PBEsol with spin-orbit coupling predicts that monolayer Al₂Se₃ in the α-In₂Se₃ structure (polar start, lower cation fourfold and upper cation sixfold coordinated, relaxed) (remark: not checked against measurements; another form is lower than the polar one) has a computed band gap of 1.49 eV.
HSE06 on r²SCAN geometries predicts that an O atom (neighbours In at 2.14 Å (which has 6 O), In at 2.19 Å (6 O), In at 2.21 Å (6 O), In at 2.24 Å (4 O); 2.81 Å from the defect) at an O vacancy with one H 2.5 Å away (charge 0; as H on metal; the missing O was bonded to 3 In and 1 Zn; the metals nearest to the vacant site are In at 2.0 Å, In at 2.4 Å, In at 2.5 Å, In at 2.5 Å and Zn at 3.7 Å) in a-InZnO (In:Zn = 5:1) (remark: a learned potential made the glass; it may ionize in a larger cell; this form is never the stable one in HSE06) has a net s spin on the atom (in its PAW sphere) of 0.008 electrons and a net p spin on the atom (in its PAW sphere) of 0.053 electrons.
r²SCAN+rVV10 gives an antiparallel bilayer of H-WTe2 on ZrS2 in AbC AcA stacking (sites lettered from the bottom, anions in capitals, strained to a common lattice) (remark: not checked against measurements; rough, as the gap is nearly or fully closed) a valence band maximum relative to the vacuum above (at K) of -4.959 eV, a share of the valence band maximum on layer 1 from the bottom of 0.00 %, a share of the valence band maximum on layer 2 from the bottom of 100 %, a conduction band minimum relative to the vacuum above (at M) of -4.966 eV, a share of the conduction band minimum on layer 1 from the bottom of 98 % and a share of the conduction band minimum on layer 2 from the bottom of 2 %.
rev-vdW-DF2 predicts that SiH3SiHSiH3 adsorbed on Si-terminated NbSi2(10-12) precovered with 16.3 F per nm² (1.53 nm² cell) (remark: this method missed its lab check on clean surfaces; the surface itself rearranges; the layer rearranges into a lower form than its reference; the layer has a lower arrangement that the search missed; may include a further rebuilding of the surface) has a formation energy (against SiH4(g) and H2(g)) of -0.35 eV.
HSE06//r²SCAN+rVV10 predicts that the removal of one surface atom as TiCl4(g) on initially bare anatase TiO₂(001) surface at an adsorbed HCl coverage of 10.9 nm⁻² (1.28 nm² slab cell) (remark: not checked against measurements; a rebuilt layer, which a real surface needn't reach; an upper bound; the starting surface has a lower form) has a removal energy (at the easiest site found, with any ligands taken from the surface) of 0.28 eV.
PBEsol gives diffusion of B along the Cu(111)–TaN(0001) coincidence boundary, with N-terminated WC-type TaN (4:3 lattice match, 30° rotation, strains of -0.6% and -0.6% in TaN) (remark: the same calculation in r2SCAN missed its lab check; an idealized interface) an activation energy including any defect formation (along [-101]) of 1.47 eV, an activation energy including any defect formation (along [1-21]) of 1.47 eV, an activation energy in the easiest direction minus the bulk's of 0.50 eV and an activation energy in the easiest direction minus the bulk's, plus the segregation energy of -1.02 eV.
r²SCAN with semicore states predicts that an O atom (bonded to 2 In and 2 Zn at 1.94 to 2.21 Å) in a-InGaZnO (In:Ga:Zn = 5:1:6) (defect-free, melt-quenched sample 5) (remark: such values missed their lab check; a learned potential made the glass) has a quadrupole coupling C_Q of ¹⁷O of 1.92 MHz.
r²SCAN+rVV10 gives tetragonal (P42/nmc) ZrO2 with Sr on 3.12% of the cation sites and W on 3.12% of the cation sites (stress-free, one quasi-random Zr30SrWO64 cell) a mean Bader charge of Zr of 2.69 e.
harmonic transition-state theory on RPBE//rev-vdW-DF2 predicts that the surface reaction HI_ad → H_ad + I_ad on Ir(111) in the presence of 13.6 preadsorbed F per nm² (slab cell with a surface area of 1.03 nm²) (remark: any barrier to entering the layer is left out) has a log10 of the reaction probability per collision from the gas (300 °C, if the layer doesn't block it) of -1.0.
r²SCAN gives a substitutional N impurity at the O site in tungsten(VI) oxide (P2₁/c) (occupying 4e with 2 W neighbours at an average 1.97 Å) a distance from the N atom to its nearest neighbour, O (charge +5) of 1.24 Å, a displacement of the N atom from the lattice site (charge +5) of 1.72 Å, a distance from the N atom to its nearest neighbour, O (charge +4) of 1.32 Å, a displacement of the N atom from the lattice site (charge +4) of 1.66 Å, a distance from the N atom to its nearest neighbour, W (charge -1) of 1.73 Å and a displacement of the N atom from the lattice site (charge -1) of 0.07 Å.
harmonic transition-state theory on RPBE//rev-vdW-DF2 predicts that the reaction Ru(Me-amd)2(CO)2* → Ru(CH3NC(CH3)NCH2)(Me-amd)(CO)2* + H* on Ru(10-15) precovered with 5.9 CO per nm² (1.69 nm² cell, Me-amd: N,N'-dimethylacetamidinate) (remark: may be too fast, as any rise to the separated fragments isn't counted; the reactant is unbound in this method, so this means little) has a log10 of the forward rate constant in s⁻¹ (200 °C) of 6.7, a log10 of the forward rate constant in s⁻¹ (300 °C) of 7.9 and a log10 of the forward rate constant in s⁻¹ (400 °C) of 8.8.
transition-state theory with Eckart tunneling on r²SCAN-D4//ωB97X-D3(BJ) predicts that the gas-phase protolysis Al(CH3CH(CH3)O)(CH3)2 + CH3OH → Al(CH3O)(CH3)2 + CH3CH(CH3)OH (remark: the same calculation in ωB97M-V missed its lab check on rates; overstated, as the saddle lies below the reactants) has a log10 of the rate constant in cm³ molecule⁻¹ s⁻¹ (100 °C, high-pressure limit) of -9.6, a log10 of the rate constant in cm³ molecule⁻¹ s⁻¹ (200 °C, high-pressure limit) of -9.5, a log10 of the rate constant in cm³ molecule⁻¹ s⁻¹ (300 °C, high-pressure limit) of -9.5 and a log10 of the rate constant in cm³ molecule⁻¹ s⁻¹ (400 °C, high-pressure limit) of -9.9.
r²SCAN gives polar orthorhombic (Pca21) ZrO2 with N on 3.12% of the anion sites and compensating vacancies on 1.56% of the O sites ((001) film at -2% biaxial strain, Zr32O61N2 cell, lowest unconstrained path found for polarization reversal in 32 formula units) (remark: not checked against measurements) a switching barrier of 30.7 meV per formula unit.
LAK on r²SCAN geometries gives a Ga atom (bonded to 4 O at 1.82 to 1.93 Å) in a-InGaZnO (In:Ga:Zn = 3:1:1) (defect-free, melt-quenched sample 7) (remark: such values missed their lab check; a learned potential made the glass) a quadrupole coupling C_Q of ⁷¹Ga of -15.9 MHz.
r²SCAN predicts that (Al,Ta)-codoped Hf₀.₅Zr₀.₅O₂ in the non-polar Pbcn phase, with Al on 6.25% and Ta on 6.25% of cation sites (epitaxial constraint: polar phase (001), biaxial strain -2%, orientation of lowest energy for this phase, 1 SQS, Hf₁₄Zr₁₄Al₂Ta₂O₆₄) (remark: not checked against measurements) has an energy relative to the polar Pca21 film of -24.3 meV per formula unit.
RPBE//rev-vdW-DF2 gives H2 adsorbed on Al/Rh-terminated RhAl(110) precovered with 4.9 I per nm² (1.01 nm² cell) (remark: the same calculation in rev-vdW-DF2 missed its lab check on clean surfaces) an adsorption energy (negative if bound) of 0.07 eV.